## Tl2Pb2ZrO5 (space group C2/m)
r2SCANh results
formation energy per atom: -1.8 eV atom⁻¹

## YCuZn₄ (space group P6̄m2, no. 187)
PBEsol results
bulk elastic modulus: 101 GPa

## Ti₄SiN₃ (space group R3̄m, no. 166)
anisotropic Eliashberg theory in r2SCAN results
superconducting transition temperature from anisotropic Eliashberg theory with the r2SCAN functional: 5.0 K

## Ag₆Zn₂Si (space group Imm2, no. 44)
r2SCAN results
orientationally averaged coefficient of linear thermal expansion α_L at 300 K from fully quasiharmonic r²SCAN calculations: 25.9 ×10⁻⁶ K⁻¹
fraction of the positive contribution to thermal expansion canceled by modes with negative Grüneisen parameters at 300 K (r2SCAN): 3 %
absolute deviation of the average CLTE at 300 K from 21 × 10⁻⁶/K, calculated with r²SCAN: 0.2 ×10⁻⁶ K⁻¹

## HoPt₇Ge₂ (space group I4/mmm, no. 139)
r2SCAN with the coupling to phonons results
γ (r2SCAN): 7.40 mJ/(mol K²)

## UCo (space group I2₁3, no. 199)
r2SCAN results
calculated band gap: 0.0 eV

## Sb2O2ClF (space group P-1)
r2SCAN+rVV10 results
formation energy per atom: -1.6 eV atom⁻¹

## ZnSi₂PN₅(010) surface (space group Cm, no. 8)
r2SCAN results
ionization potential (IP): 5.7 eV

## Ca₇Sn₂Bi₂ (space group R3̄m, no. 166)
r2SCAN results
average volume per atom: 36 Å³/atom

## MgIn2Se2S2 (space group P2/m)
HSE06 results
calculated E_g^dir: 0.12 eV

## LiNdTe₅Se (space group P2₁/m, no. 11)
r2SCAN results
current spin polarization P (majority minus minority): 0.00 %
smallest unscreened plasma frequency for any polarisation direction: 0.17 eV
largest principal plasma frequency: 8.82 eV
ρ_0λ: 14.6 10⁻¹⁶ Ω m²
ρ × λ (best axis): 9.5 10⁻¹⁶ Ω m²
rms electron velocity at the Fermi level: 14.09 10⁵ m/s

## Cs₂GeCl₂F₂(010) surface (space group Pnma, no. 62)
r2SCAN+rVV10 results
remark: perhaps lowered by a distortion
E_surf: 0.2 J/m^2